Calculated properties

## Ti5Si3 on CdTe(001)
r2SCAN meta-GGA results
interface energy: 0.668 J/m²

## cubic Ir (110) grown on orthorhombic BaTiO3 (100)
r2SCAN+rVV10 results
remark: this method failed a lab check: work of separation
work of separation: 2.26 J/m²

## orthorhombic Ga2GeO5 [Pnnm, #58]
r2SCAN meta-GGA results
density: 4.94 g/cm³
energy above competing phases: 14 meV/atom
cohesive energy: 4.94 eV/atom
measured: density 4.98 g/cm³

## cubic ScPt3 (100) grown on monoclinic As2Te3 (100)
r2SCAN+rVV10 results
shortest distance across: 2.36 Å
interface dipole: 0.565 eV

## Fd-3m LiGa(111) on Fm-3m TaN(100), fit 2
r2SCAN+rVV10 results
work of separation: 1.49 J/m²
shortest distance across: 1.88 Å
contact potential: -0.0349 eV

## In0.5Ga0.5P/In0.625Al0.125Ga0.25As0.125P0.875 on GaAs(001)
HSE06 + spin-orbit coupling results
electron barrier from the first layer into the second: -0.106 eV
hole barrier from the first layer into the second: -0.0861 eV
calculated first layer's gap: 1.94 eV
calculated second layer's gap: 1.75 eV

## cubic V3Ge (100) grown on tetragonal Ba2Nb5O9 (001)
r2SCAN+rVV10 results
work of separation: 2.24 J/m²
shortest distance across: 1.87 Å
contact potential: 0.530 eV

## orthorhombic CuTe (001) grown on tetragonal Ga2AsP (100) [zincblende (110)], coincidence cell 2
r2SCAN+rVV10 results
remark: this method failed a lab check: work of separation
work of separation: 0.290 J/m²

## cubic Co2FeSi (100) grown on tetragonal BaTiO3 (100), coincidence cell 2
r2SCAN+rVV10 results
shortest distance across: 1.90 Å
interface dipole: -0.746 eV

## orthorhombic Rb2Se3 (010) grown on orthorhombic Bi2SiO5 (100)
r2SCAN+rVV10 results
work of separation: 0.601 J/m²
shortest distance across: 2.75 Å
interface dipole: -1.26 eV

## trigonal Ho2O2Se (01-11)/orthorhombic GdGaO3 (001) heterostructure
r2SCAN+rVV10 with HSE06 band edges results
remark: 4f levels left out
valence offset (film less substrate): 2.21 eV
conduction offset (film less substrate): -0.650 eV

## zinc silicate-II, (110) surface plane
r2SCAN meta-GGA results
surface energy: 1.11 J/m²

## cubic CoSi2 (110)/hexagonal AlN (11-20)
r2SCAN+rVV10 with HSE06 band edges results
remark: this method failed a lab check: a barrier's change between two metals on one substrate
electron barrier: 2.52 eV
hole barrier: 3.13 eV

## tetragonal Sr4As2O (001)/cubic RbBr (100) heterostructure
r2SCAN+rVV10 with HSE06 band edges results
valence offset (film less substrate): 3.38 eV
conduction offset (film less substrate): -0.236 eV

## cubic Ti3AlC (111)/orthorhombic Cu3AsS4 (110)
r2SCAN+rVV10 with HSE06 band edges results
remark: this method failed a lab check: a barrier's change between two metals on one substrate
electron barrier: 0.301 eV
hole barrier: 0.669 eV

## rhombohedral Ni3S2 (10-11)/monoclinic La2Si2O7 (001)
r2SCAN+rVV10 with HSE06 band edges results
remark: this method failed a lab check: a barrier's change between two metals on one substrate
electron barrier: 3.79 eV
hole barrier: 3.15 eV

## orthorhombic AlTe3Y [Pnma, #62]
r2SCAN meta-GGA results
magnetic moment: 0.00 μB per atom

## single-layer InSe contacted by RhTe2
r2SCAN+rVV10 results
unrelaxed work of separation: 0.304 J/m²
spacing: 3.25 Å
work function of the contact: 5.16 eV
change of vacuum level on adding the sheet: -0.244 eV

## R-3m RbSmS2(0001) on R-3m Sb2Te3(0001)
r2SCAN+rVV10 with HSE06 band edges results
remark: 4f levels left out
valence offset (film less substrate): 0.234 eV
conduction offset (film less substrate): 3.11 eV

## orthorhombic ordered Hf0.5Zr0.5 [Pmma, #51]
r2SCAN meta-GGA results
magnetic moment: 0.00 μB per atom

## ZrSeS/MoxW1−xTe2 (x = 0.75) bilayer
r2SCAN+rVV10 with HSE06 band edges results
remark: unreliable, as it has next to no gap; this method failed a lab check: barrier for holes
hole barrier from the lower sheet into the upper: 1.12 eV

## Pnma GeSe(001) on F-43m GaP(110)
r2SCAN+rVV10 results
work of separation: 0.621 J/m²
shortest distance across: 2.42 Å
interface dipole: -0.615 eV

## InSe/HfS2 bilayer
r2SCAN+rVV10 results
binding energy: 12.7 meV/Å²
spacing: 3.38 Å
interface dipole: -0.0546 eV

## trigonal Al3O2Sc9 [P-3m1, #164]
r2SCAN meta-GGA results
mass that the first step takes up as Mg: 9.4 %